amorphous phase of WO3, reaction W-O + HCl → W-Cl + H-O of one molecule with one W-O bond, at one 1.7 Å bond picked for a low transition state, with the attacked W bonded to 5 O, and the leaving O to 1 W by r2SCAN+rVV10 (remark: barely checked against measurements; a learned potential made the glass; other bonds change too; its cells are open ones, with large voids; probably about 0.2 eV too low, to judge by coupled cluster on molecules; the search is unsure in glasses with a metal; the attacked bond doesn't fully break) => TS energy (relative to the isolated molecule and bare glass) -0.22 eV, activation energy relative to the molecule's lowest-energy state next to the bond 0.20 eV
GaN (P63mc), ordered alloy with In on 1 of 4 Ga sites, wurtzite structure, neutral Ga3InN4 cell of symmetry P3m1, In fills whole (0001) planes, in shear on (10-10) along [-12-10], other stresses relaxed by DFT-r2SCAN => Cauchy shear stress τ under 1.4% shear deformation 1.30 GPa, Cauchy shear stress τ under 3.5% shear deformation 3.23 GPa, Cauchy shear stress τ under 7% shear deformation 6.31 GPa, Cauchy shear stress τ under 10.5% shear deformation 9.12 GPa, Cauchy shear stress τ under 14% shear deformation 11.5 GPa, Cauchy shear stress τ under 17.5% shear deformation 13.5 GPa
α-cristobalite SiO2(101) surface with 4.9 single silanol groups/nm², reaction Mg-O-H* + GaMe3 → Mg-O-GaMe2* + CH4 (next cycle's ligand exchange; following O-H* + MgCp2 → O-Mg(C5H5)* + CpH and then O-Mg(C5H5)* + H2O → O-Mg(OH)* + CpH; the grafted Mg is bonded to two O and one OH of the surface), A_cell = 1.63 nm² by rev-vdW-DF2//r2SCAN+rVV10 (remark: not checked against measurements; the starting surface has a lower form) => adsorption energy E_ads of the reactant (negative = exothermic) -1.05 eV, net energy change from isolated reactants to isolated products -1.18 eV, reaction energy from isolated reactants to adsorbed products (before desorption) -1.25 eV, ΔE for desorption of the volatile product 0.08 eV
amorphous In-Ga-Zn oxide (In:Ga:Zn = 1:4:1), O atom (bonded to 1 In and 2 Ga at 1.84 to 2.15 Å), defect-free, quenched sample 4 by LAK on r2SCAN geometries (remark: such values missed their lab check; a learned potential made the glass) => ¹⁷O quadrupole coupling C_Q (eQV_zz/h) 5.39 MHz
W (Pm-3n), vacancy-assisted iron migration, substituting for W, as a complex with a vacant W site by PBEsol on r2SCAN geometries => μ(Fe) at the transition state 1.23 μ_B
model 2 of the a-SiO2/a-InGaZnO4 interface with a nearby O vacancy and added H, 1.2 Å from interface 1 on the amorphous InGaZnO4 side by HISS (remark: one site in one model; the defect moves or rebonds away from this site; a lower state of another sort isn't counted; an unsure charge correction; a lower structure may be missing; the passivant doesn't stay bonded at the defect; its depth differs with its charge; not checked against measurements) => ΔE_pass relative to H2 molecules, E_F at mid-gap of a-InGaZnO4 (negative = exothermic) -1.64 eV
amorphous ternary oxide containing indium and gallium in a mole ratio of 1 to 1, In atom (with a share of the trapped electrons; neighbours O at 2.03, 2.11 and 2.27 Å; nearest metal In at 2.73 Å; 4.74 Å from the defect) at interstitial H (charge -1; as a hydroxyl; nearest metals Ga at 2.4 Å, Ga at 2.6 Å, Ga at 2.6 Å, In at 2.7 Å and In at 3.4 Å) by DFT-r2SCAN (remark: a learned potential made the glass; metals trap two of the electrons, and in HSE06 such forms are almost never as stable as charge +1) => s-electron gain inside the atomic sphere vs. the same atom with no defect 0.09
post-reaction complex of the ligand exchange Mo(CH3)Cl4 + Al(CH3)3 → Mo(CH3)2Cl3 + Al(CH3)2Cl in the gas phase, spin-1/2 state by ωB97M-V//ωB97X-D3(BJ) (remark: not checked against measurements) => relative enthalpy ΔH at 298 K (isolated reactants taken as zero) -157.2 kJ mol⁻¹
θ-CuAl2 with Ag substituted on Cu sites at the (112)[1-10] symmetric tilt grain boundary, Cu-site substitution at the loosest site, GB area per solute 0.83 nm² by DFT-r2SCAN (remark: not checked against measurements) => segregation energy relative to a substitutional site in bulk CuAl2 (negative = favorable segregation) -0.44 eV
gaseous SiFCl2Br, name: bromodichlorofluorosilane by binary-encounter-Bethe (BEB) theory on G0W0 levels//ωB97X-D3(BJ) (remark: not checked against measurements) => energy of the electron-impact ionisation cross-section maximum 74 eV
homogeneous gas reaction in which ReF6 and BH3 swap ligands to yield ReHF5 and BH2F by PW6B95-D3(BJ)//ωB97X-D3(BJ) (remark: not checked against measurements; strong spin-orbit coupling is left out) => ΔH of reaction at 298 K -67.4 kJ mol⁻¹
Ir(111) (clean), band of the antisymmetric C-H stretch of CH3 bonded to Ir (2 modes per cell) at the reacting site after the step GaMe3 → GaMe2* + Me*, 1.0 nm² per periodic cell by DFT-PBEsol (remark: the product may have lower forms) => mean bond distance of the stretching bonds 1.103 Å
the gas-phase dissociation NbCl4(OtBu) → NbCl4 + OtBu by ωB97M-V//ωB97X-D3(BJ) (remark: not checked against measurements) => BDE at 0 K 3.35 eV
As-vacancy defect near the Al2O3–In0.5Ga0.5As(001) (cation-terminated) interface, depth 2.0 Å into In0.5Ga0.5As from interface 1 (top cation-terminated In0.5Ga0.5As(001)/Al2O3 interface), bonded to 2 Ga and 2 In by DFT-HSE06 (remark: one site in one model; includes a wider rearrangement of the stack; this method missed its lab check) => effective U for charge state +2 -1.30 eV, effective U for charge state +1 1.80 eV, effective U for charge state 0 -0.16 eV, effective U for charge state -1 1.38 eV
α-Al2O3, Hf_Al–Zn_Al center, charge -1, spin 1/2, about C1 symmetry, nucleus: Zn with 6 O at 1.91 to 2.25 Å, part of the defect, 2.82 Å from the atom with the most spin by r2SCAN on HSE06 geometries => ⁶⁷Zn electric quadrupole coupling e²qQ/h 17.7 MHz, site spin magnetisation (Voronoi-cell integration) 0.008 electrons
amorphous In-Ga oxide (In:Ga = 1:5), Ga atom (bonded to 4 O; 3.56 Å from the defect) at interstitial H (charge -1; as H on metal; nearest metals Ga at 1.9 Å, In at 1.9 Å, Ga at 3.0 Å, Ga at 3.2 Å and Ga at 3.5 Å) by HSE06 on r2SCAN geometries (remark: such values missed their lab check; a learned potential made the glass; usually not the lowest form at this charge) => ⁷¹Ga quadrupolar coupling constant C_Q 21.1 MHz
splitting of RhH(PF3)4* into RhH(PF3)3* and PF3* on the (111) face of rhodium with preadsorbed hydrogen at 7.6 × 10¹⁴ cm⁻², slab cell with a surface area of 1.57 nm² by rev-vdW-DF2 => length of the breaking Rh-P bond in the transition state 2.66 Å, magnitude of the imaginary frequency at the transition state in the rigid-slab approximation 54 cm-1, total net Bader charge of the adsorbed species in the TS geometry -0.40 e, ΔE_ZPE‡ for the forward reaction 0.00 eV
rutile MgF2, vanadium substitutional on magnesium by DFT-HSE06 (remark: this method missed its lab check on levels) => E_ZPL (hole capture, initial charge 0) 5.04 eV, relaxation energy for hole capture in charge state 0 1.65 eV, average phonon energy ⟨ħω⟩ for hole trapping at a defect of charge 0 64 meV, lower-bound estimate of the Huang–Rhys parameter S for hole trapping in charge state 0 25.8, classical energy barrier for hole capture by multiphonon emission at charge 0 1.73 eV, PL band maximum ħω_max for radiative capture of a VBM hole in charge state 0 3.38 eV
CoSi2(111) (Si-terminated)/Ru(0001) CSL interface with Cu in place of Co, areal solute density 1/0.86 nm⁻², commensurate 7:13 surface cells, θ = 5.2°, ε(Ru) = 2%, 2% by DFT-r2SCAN (remark: not checked against measurements; an idealized interface, with no sites tried inside the Ru; the conductor would break within itself first) => free-surface segregation energy of a solute on the Ru fracture surface relative to substitution in bulk CoSi2, negative if bound 0.94 eV
4H-SiC (P63mc), Mg_Si–Ti_Si center, 4H polytype, charge 0, spin 1, on the quasi-cubic site of Si and the quasi-cubic site of Si, about C1 symmetry, nucleus: Ti with 4 C at 1.91 to 2.03 Å, part of the defect, 4.98 Å from the atom with the most spin by DFT-HSE06 (remark: not checked against measurements; the ground state is unsure; the sign means little, as η is near 1) => nuclear quadrupole coupling constant C_Q of ⁴⁷Ti -18.1 MHz, quadrupole asymmetry parameter 0.97
cubic Y2O3 (Ia-3), Al on Y's site next to Si on Y's site, charge +1, C1 symmetry, local vibrational mode: the 2nd highest of 5, mainly a stretch of O-Si by PBEsol at r2SCAN's lattice (remark: its lab check passed, but had no case like this) => harm. freq. 752 cm-1
clean GaAs(110) surface, etch step *GaCl2 + Cl2(g) → *GaCl2-Cl + Cl (on 1 As), where Cl is shared with Ga (Cl2 splitting its Cl-Cl bond; once the site has reacted with 2 Cl2), A_cell = 1.35 nm² by rev-vdW-DF2//r2SCAN+rVV10 (remark: not checked against measurements; a barrierless path may exist; a higher saddle may lie on the way; a lower path may exist; the molecule first splits at other atoms; the saddle covers only a later part of the step) => activation energy relative to the start of the reaction path 0.22 eV, saddle-point energy relative to the separated-reactant asymptote -2.93 eV
Al(111) (clean surface), surface Al atom (bonded to 9 Al, and to W of the adsorbate; 0.1 Å above the adsorbate-free surface's top heavy atom; one of 3 alike) beside the adsorbed product of the step W(CO)6 → W(CO)5* + CO*, adsorbate coverage of 0.91 per nm² by r2SCAN ΔSCF on r2SCAN+rVV10 geometries (remark: its lab check passed, but had no case like this; the product may have lower forms) => E_B(Al 2p3/2) (E_F = 0, calibrated to one experimental line) 72.77 eV, ΔBE(Al 2p3/2) vs. the substrate peak 0.12 eV, Al 2p3/2 initial-state shift vs. the substrate line 0.18 eV, final-state relaxation term in BE(Al 2p3/2) − BE(substrate Al 2p3/2) -0.06 eV
Ga2O3 (amorphous), O atom (bonded to 3 Ga; 3.36 Å from the defect) at interstitial H (charge -1; as a hydroxyl; nearest metals Ga at 2.4 Å, Ga at 2.5 Å, Ga at 2.6 Å, Ga at 2.6 Å and Ga at 2.9 Å) by LAK on r2SCAN geometries (remark: such values missed their lab check; a learned potential made the glass; metals trap two of the electrons; includes a lasting rearrangement of the glass) => ¹⁷O quadrupole coupling C_Q (eQV_zz/h) 4.39 MHz
Sr-substituted, O-deficient nonpolar orthorhombic HfO2 (Pbcn), with Sr on 3.12% of the cation sites, compensating vacancies on 1.56% and uncompensated vacancies on 3.12% of the O sites, 0 GPa, Hf31SrO61 quasirandom supercell, single configuration by DFT-r2SCAN (remark: not checked against measurements; an electronic state is unsure) => shortest pseudocubic lattice parameter 4.925 Å, intermediate pseudo-cubic cell parameter 5.226 Å, largest of the three pseudocubic cell lengths 5.718 Å
the reaction Ru(chd)(CO)3* → Ru(CO)3* + chd* on Ru(10-15) precovered with 5.9 O per nm², 1.69 nm² cell, chd: 1,3-cyclohexadiene by r2SCAN+rVV10//rev-vdW-DF2 (remark: the same calculation in rev-vdW-DF2 missed its lab check on clean surfaces' barriers; the barrier may be far too high, as the path may not begin at the reactant's lowest pose; the layer rearranges into a higher form than its reference, and a lower one may exist; the search may have missed a lower arrangement of the layer; DFT didn't follow the whole path) => transition-state energy relative to the gas-phase reactant -1.34 eV
gaseous YCp2(SH)⁻, doublet, anion of: bis(cyclopentadienyl)(sulfanyl)yttrium by ωB97X-D3(BJ) => highest Hirshfeld spin population on one cyclopentadienyl ligand 0.15, Hirshfeld spin population on the mercapto ligand 0.02
amorphous ternary oxide containing gallium and zinc in a mole ratio of 5 to 1, O atom (bonded to 3 Ga; 2.48 Å from the defect) at interstitial H (charge -1; as H on metal; nearest metals Zn at 1.6 Å, Ga at 1.8 Å, Ga at 2.7 Å, Ga at 2.8 Å and Ga at 2.8 Å) by DFT-r2SCAN (remark: not checked against measurements; a learned potential made the glass; usually not the lowest form at this charge; without the cell's charged background, about 0.2 eV higher per unit of positive charge; with the core hole its sign may differ) => initial-state O 1s core-level binding energy shift relative to the O average in the defect-free film 0.12 eV, initial-state O 1s core-level binding energy shift relative to the same atom in the defect-free structure -0.43 eV
reaction Ti(C6H6)2(g) + 3 AlH3(N(CH3)3)(g) → Al3Ti(s) + C6H6(g) + 3 N(CH3)3(g) + CH3CH2CH3(g) + 5/4 C2H4(g) + 1/2 CH4(g) by r2SCAN+rVV10//rev-vdW-DF2 (remark: this method missed its lab check, putting depositions too far uphill) => electronic energy of reaction -3.93 eV, free energy of reaction, ΔG_r, at 200 °C and a partial pressure of 1 bar for each gas -5.18 eV, free energy of reaction, ΔG_r, at 300 °C and a partial pressure of 1 bar for each gas -5.56 eV, free energy of reaction, ΔG_r, at 400 °C and a partial pressure of 1 bar for each gas -5.93 eV
AlN(0001):F (3 F per 4 top Al) + 4.0 HF nm⁻², 1.00 nm² slab cell by RPBE//r2SCAN+rVV10 (remark: a rebuilt layer, which a real surface needn't reach; the polar slab has an unscreened field) => vacuum level shift relative to the unmodified surface, referenced to the electrostatic potential deep in the slab 0.50 eV
gaseous V(C13H19)2 (C13H19 has SMILES C=C(C)[CH-]C1=CCC2CC1C2(C)C), from the P212121 polymorph, 8 formula units per primitive cell by rev-vdW-DF2 => total dipole moment 0.01 D, mean V–C bond distance 2.218 Å
zinc-blende InP (F-43m), Pt on In's site, net spin 3 μB at charge 0 and 2 μB at charge -1 by HISS (remark: the spin is unsure; such barriers missed their lab check, and real ones can be far lower) => Marcus activation energy for electron capture by the defect in charge state 0 0.34 eV, ΔE_b for h⁺ capture (Marcus), initial charge state -1 0.60 eV